DFT results

With ωB97X-D3(BJ), we obtain for gaseous Te(CF3)Cl⁺ (doublet, cation of: chloro(trifluoromethyl)tellurium) a zero-point vibrational energy of 0.418 eV, a min. harmonic vib. freq. of 28 1/cm and an ω_max (harmonic) of 1281 1/cm.

With ωB97X-D3(BJ), we obtain for gaseous SiMe3(OCH2CF3) (name: trimethyl(2,2,2-trifluoroethoxy)silane) a zero-point vibrational energy of 4.364 eV.

Calculations on gaseous TiCp2Me2⁻ (doublet, anion of: bis(cyclopentadienyl)dimethyltitanium) with ωB97X-D3(BJ) yield a zero-point vibrational energy of 6.512 eV.

With ωB97X-D3(BJ), we obtain for gaseous AsCl2(SH) (name: dichloro(sulfanyl)arsine) a zero-point vibrational energy of 0.340 eV, a min. harmonic vib. freq. of 122 1/cm and an ω_max (harmonic) of 2740 1/cm.

With ωB97X-D3(BJ), we obtain for gaseous AsN (name: arsenic mononitride) a zero-point vibrational energy of 0.075 eV and a vibrational frequency (harmonic) of 1210 1/cm.

Calculations on gaseous Ru(CO)⁺ (quartet, cation of: carbonylruthenium) with ωB97X-D3(BJ) yield a zero-point vibrational energy of 0.207 eV.

With ωB97X-D3(BJ), we obtain for gaseous Ta(OEt)3⁺ (doublet, cation of: triethoxotantalum) a zero-point vibrational energy of 5.784 eV.

With ωB97X-D3(BJ), we obtain for gaseous GeMe2(NMe2) (name: (dimethylamido)dimethylgermanium) a zero-point vibrational energy of 4.234 eV.